Calculated properties

Ca<sub>8</sub>Sb<sub>5</sub>Te [I-4]
functional: DFT-r2SCAN
density of electronic states g(E) within roughly 0.4 eV on either side of the Fermi level: 0.464 states/eV per atom

Mn5Si3-type Y<sub>5</sub>Si<sub>3</sub>, substitutional Gd on the Y site (Gd<sub>Y</sub>) (15-fold site), 1-in-20 replacement
functional: DFT-PBEsol
density of electronic states g(E) within roughly 0.4 eV on either side of the Fermi level: 0.698 states/eV per atom
spin polarization near E<sub>F</sub>: -1.63 %
total spin moment per cell: 7.371 Bohr magnetons
highest spin magnetic moment among all atomic sites: 7.087 Bohr magnetons

Hf<sub>4</sub>ZrS<sub>9</sub>Te [P3m1]
functional: rVV10
density of electronic states g(E) within roughly 0.4 eV on either side of the Fermi level: 0.220 states/eV per atom

In<sub>3</sub>Ga<sub>3</sub>Se<sub>8</sub> [R-3m], substitutional Cl on the Se site (Cl<sub>Se</sub>) (next to 2 Ga and 2 In), 1-in-16 replacement
functional: DFT-HSE06
remark: doubtful: the cells may differ in a second way, such as a distortion that only some of them made, so their differences needn't come from the stated change
density of electronic states g(E) within roughly 0.4 eV on either side of the Fermi level: 0.141 states/eV per atom

L12 Ni3Fe [Pm-3m], Zn substituting for Fe, 1 in 8
functional: r2SCAN+rVV10
density of electronic states g(E) within roughly 0.4 eV on either side of the Fermi level: 0.558 states/eV per atom
spin polarization near E<sub>F</sub>: -51.88 %
total spin moment per cell: 38.12 Bohr magnetons
highest spin magnetic moment among all atomic sites: 3.192 Bohr magnetons

Sn<sub>2</sub>GePb [C2/m]
functional: DFT (LDA)
density of electronic states g(E) within roughly 0.4 eV on either side of the Fermi level: 0.186 states/eV per atom

Mn3Sn [P63/mmc], Y substituting for Sn, 1 in 6
functional: HSEsol
density of electronic states g(E) within roughly 0.4 eV on either side of the Fermi level: 0.463 states/eV per atom
spin polarization near E<sub>F</sub>: -50.48 %
total spin moment per cell: 74.55 Bohr magnetons
highest spin magnetic moment among all atomic sites: 4.311 Bohr magnetons

VPt3 [Pm-3m], Ag substituting for Pt, 1 in 24
functional: DFT-r2SCAN
density of electronic states g(E) within roughly 0.4 eV on either side of the Fermi level: 0.829 states/eV per atom
spin polarization near E<sub>F</sub>: 63.67 %
total spin moment per cell: 11.15 Bohr magnetons
highest spin magnetic moment among all atomic sites: 1.811 Bohr magnetons

RuCo<sub>2</sub>Cu<sub>2</sub>Al<sub>5</sub> [Amm2]
functional: optB88-vdW
density of electronic states g(E) within roughly 0.4 eV on either side of the Fermi level: 0.455 states/eV per atom
spin polarization near E<sub>F</sub>: -9.80 %
highest spin magnetic moment among all atomic sites: 0.513 Bohr magnetons

Sc<sub>2</sub>Se [P-3m1], substitutional I on the Se site (I<sub>Se</sub>), 1-in-9 replacement
functional: DFT-PBEsol
density of electronic states g(E) within roughly 0.4 eV on either side of the Fermi level: 1.121 states/eV per atom

Pt<sub>4</sub>Ni<sub>3</sub>Al<sub>2</sub> [C2/m], substitutional Co on the Pt site (Co<sub>Pt</sub>) (next to 4 Al, 4 Ni and 4 Pt), 1-in-16 replacement
functional: mBEEF
remark: doubtful: the cells may be in different spin or electronic states, so their differences needn't come from the stated change
density of electronic states g(E) within roughly 0.4 eV on either side of the Fermi level: 0.614 states/eV per atom

TiVWMn [F-43m], substitutional Li on the Mn site (Li<sub>Mn</sub>), 1-in-8 replacement
functional: r2SCAN-L
density of electronic states g(E) within roughly 0.4 eV on either side of the Fermi level: 1.195 states/eV per atom

Ag<sub>3</sub>Al [C2/c], neutral Ag vacancy (V<sub>Ag</sub>) (next to 8 Ag and 4 Al), 32-atom simulation cell
functional: DFT-HSE06
density of electronic states g(E) within roughly 0.4 eV on either side of the Fermi level: 0.263 states/eV per atom

Nb<sub>8</sub>RuAl<sub>3</sub>C<sub>4</sub> [Imm2]
functional: DFT-r2SCAN
density of electronic states g(E) within roughly 0.4 eV on either side of the Fermi level: 0.387 states/eV per atom

La2Au4AgGe3 [P-4m2], neutral Ge-on-Au antisite (site 2 of 3), 30-atom cell
functional: DFT-r2SCAN
density of electronic states g(E) within roughly 0.4 eV on either side of the Fermi level: 0.379 states/eV per atom

Y<sub>6</sub>Te<sub>3</sub>Se<sub>2</sub> [C2/m]
functional: HISS
density of electronic states g(E) within roughly 0.4 eV on either side of the Fermi level: 0.453 states/eV per atom

Sc2HfPd3Ge3 [Amm2], neutral Sc-on-Pd antisite (4-fold site), 36-atom cell
functional: DFT-HSE06
density of electronic states g(E) within roughly 0.4 eV on either side of the Fermi level: 0.365 states/eV per atom

MgSc2RuC [P4/mmm]
functional: GAM
density of electronic states g(E) within roughly 0.4 eV on either side of the Fermi level: 0.430 states/eV per atom

Pt5PdZn2 [Pbam]
functional: r2SCAN-L
density of electronic states g(E) within roughly 0.4 eV on either side of the Fermi level: 0.805 states/eV per atom

V<sub>2</sub>Nb<sub>2</sub>C<sub>3</sub>Si [P3m1], substitutional Ti on the vanadium site (Ti<sub>V</sub>) (site 3 of 4), Ti doping level: 8.33%
functional: DFT-PBEsol
density of electronic states g(E) within roughly 0.4 eV on either side of the Fermi level: 0.524 states/eV per atom

MgRh<sub>2</sub>PdB [P2/m]
functional: r2SCAN+SOC
density of electronic states g(E) within roughly 0.4 eV on either side of the Fermi level: 0.743 states/eV per atom

Hf<sub>2</sub>RuSi<sub>2</sub> [C2/m], substitutional Mn on the Ru site (Mn<sub>Ru</sub>), 1-in-6 replacement
functional: DFT-HSE06
density of electronic states g(E) within roughly 0.4 eV on either side of the Fermi level: 0.298 states/eV per atom

Ca<sub>6</sub>Pt<sub>2</sub>Au [P-31m]
functional: DFT (LDA)
density of electronic states g(E) within roughly 0.4 eV on either side of the Fermi level: 0.528 states/eV per atom

delta-Al<sub>3</sub>Ni<sub>2</sub> [P-3m1], substitutional Bi on the Ni site (Bi<sub>Ni</sub>), 1-in-12 replacement
functional: HSE12
density of electronic states g(E) within roughly 0.4 eV on either side of the Fermi level: 0.150 states/eV per atom

Gd<sub>3</sub>AlO [C222]
functional: DFT-r2SCAN
density of electronic states g(E) within roughly 0.4 eV on either side of the Fermi level: 0.525 states/eV per atom
highest spin magnetic moment among all atomic sites: 7.098 Bohr magnetons

LaPd6Bi [P4/mmm], neutral Pd interstitial, 32-atom cell
functional: DFT-r2SCAN
density of electronic states g(E) within roughly 0.4 eV on either side of the Fermi level: 0.380 states/eV per atom

PtPS [P213], Br substituting for S, 1 in 16
functional: MN12-L
density of electronic states g(E) within roughly 0.4 eV on either side of the Fermi level: 0.434 states/eV per atom

Cr<sub>4</sub>AgZnSe<sub>8</sub> [I-4m2]
functional: DFT-HSE06
density of electronic states g(E) within roughly 0.4 eV on either side of the Fermi level: 0.236 states/eV per atom
spin polarization near E<sub>F</sub>: 38.89 %
highest spin magnetic moment among all atomic sites: 3.140 Bohr magnetons

Ni3Ge2 [P2/c], Ga substituting for Ge (6-fold site), 1 in 12
functional: DFT-PBEsol
density of electronic states g(E) within roughly 0.4 eV on either side of the Fermi level: 0.496 states/eV per atom

Mg<sub>14</sub>CrGa [P-6m2], neutral interstitial Ga (Ga<sub>i</sub>), 32-atom simulation cell
functional: DFT-PBEsol
density of electronic states g(E) within roughly 0.4 eV on either side of the Fermi level: 0.423 states/eV per atom
spin polarization near E<sub>F</sub>: -7.80 %

Sc<sub>6</sub>Ga<sub>2</sub>O [Fm-3m], neutral Sc vacancy (V<sub>Sc</sub>), 36-atom simulation cell
functional: DFT-PBEsol
density of electronic states g(E) within roughly 0.4 eV on either side of the Fermi level: 0.927 states/eV per atom

Ti2W3C2N3 [P3m1], F substituting for C (next to 6 W), 1 in 8
functional: DFT-HSE06
density of electronic states g(E) within roughly 0.4 eV on either side of the Fermi level: 0.227 states/eV per atom
spin polarization near E<sub>F</sub>: -9.58 %
total spin moment per cell: 6.463 Bohr magnetons
highest spin magnetic moment among all atomic sites: 0.617 Bohr magnetons